First-principles data

hydroxylated (0001) surface of wurtzite ZnO with 5.6 bridging OH groups per nm², surface O atom (bonded to H and Zn, and to Zn of the adsorbate; donating an H bond to O; 0.5 Å above the adsorbate-free surface's top heavy atom) beside the adsorbed product of the step O-ZnEt* + H2O → O-Zn(OH)* + C2H6 (earlier: ZnEt2 binds at O-H and loses Et as C2H6), coverage 0.92 × 10¹⁴ cm⁻²; r2SCAN ΔSCF on r2SCAN+rVV10 geometries (remark: its lab check passed, but had no case like this; the slab has an unscreened polarization field; the product may have lower forms); final-state relaxation term in BE(O 1s) − BE(substrate O 1s): 0.99 eV